Calculated properties

1. silicon carbide (SiC) in P63mc, 4H polytype, pure shear stress on the (10-10) plane in the [-12-10] direction: DFT-r2SCAN distance between the Si-C neighbours that the load stretches most (at 0% shear strain) 1.885 Å, distance between the Si-C neighbours that the load stretches most (at 1.4% shear strain) 1.890 Å, distance between the Si-C neighbours that the load stretches most (at 3.5% shear strain) 1.898 Å, distance between the Si-C neighbours that the load stretches most (at 7% shear strain) 1.912 Å, distance between the Si-C neighbours that the load stretches most (at 10.5% shear strain) 1.926 Å, distance between the Si-C neighbours that the load stretches most (at 14% shear strain) 1.940 Å
2. silicon (Si) in Fd-3m, ordered alloy formed by replacing 1 out of every 32 Si atoms with C, neutral Si31C supercell, space group I-43m, uniaxial tension along [111], all other stress components relaxed: DFT-r2SCAN (remark: past the peak, where the crystal may have given way) distance between the Si-C neighbours that the load stretches most (at 13.1% tensile strain) 3.378 Å